Within r2SCAN+U, Mo3NaCs2F12 (R-3m) is found to have an effective valence band density of states (300 K) of 7e+20 cm⁻³ and a splitting between the top valence band and the next same-spin band of 0.00 eV. Within r2SCAN+U, perovskite TiGdO3 is found to have an effective valence band density of states (300 K) of 7.4e+20 cm⁻³ and a splitting between the top valence band and the next same-spin band of 0.00 eV. CrBiCa2O6 (Cmc21) was studied in r2SCAN+U, where its effective valence band density of states (300 K) equals 3.9e+20 cm⁻³, its splitting between the top valence band and the next same-spin band equals 0.00 eV and its energy separation between the spin-up and spin-down valence-band maxima equals 1.13 eV. Within r2SCAN+U, CrMnF5 (C2/c) is found to have an effective valence band density of states (300 K) of 1.4e+20 cm⁻³, a splitting between the top valence band and the next same-spin band of 0.33 eV and an energy separation between the spin-up and spin-down valence-band maxima of 2.67 eV. Within r2SCAN+U, Ho2NiB4O10 (P21/c) is found to have an effective valence band density of states (300 K) of 2.1e+20 cm⁻³, a splitting between the top valence band and the next same-spin band of 0.00 eV and an energy separation between the spin-up and spin-down valence-band maxima of 0.40 eV. Within r2SCAN+rVV10, NpHgBaBr6 (P312) is found to have an effective valence band density of states (300 K) of 2.1e+19 cm⁻³, a splitting between the top valence band and the next same-spin band of 1.03 eV and an energy separation between the spin-up and spin-down valence-band maxima of 0.09 eV. Within DFT-r2SCAN, UCu4Ba2Se6 (P21/c) is found to have an effective valence band density of states (300 K) of 7e+19 cm⁻³, a splitting between the top valence band and the next same-spin band of 0.01 eV and an energy separation between the spin-up and spin-down valence-band maxima of 0.34 eV. AmCrBa2O6 (Fm-3m) was studied in r2SCAN+U, where its effective valence band density of states (300 K) equals 4.8e+20 cm⁻³, its splitting between the top valence band and the next same-spin band equals 0.00 eV and its energy separation between the spin-up and spin-down valence-band maxima equals 0.16 eV. Within r2SCAN+rVV10, Ba5Sb2 (C2/c) is found to have an effective valence band density of states (300 K) of 6.7e+19 cm⁻³, a splitting between the top valence band and the next same-spin band of 0.00 eV and an energy separation between the spin-up and spin-down valence-band maxima of 0.09 eV. Within r2SCAN+rVV10, SrH4S3O12 (P-1) is found to have an effective valence band density of states (300 K) of 1.9e+21 cm⁻³ and an energy separation between the two highest valence bands of 0.05 eV. Mn2MgNa2O6 (R-3) was studied in r2SCAN+U, where its effective valence band density of states (300 K) equals 8.3e+20 cm⁻³, its splitting between the top valence band and the next same-spin band equals 0.00 eV and its energy separation between the spin-up and spin-down valence-band maxima equals 0.25 eV. Within r2SCAN+rVV10, VBa2S4 (P21/m) is found to have an effective valence band density of states (300 K) of 4.9e+20 cm⁻³, a splitting between the top valence band and the next same-spin band of 0.00 eV and an energy separation between the spin-up and spin-down valence-band maxima of 1.62 eV.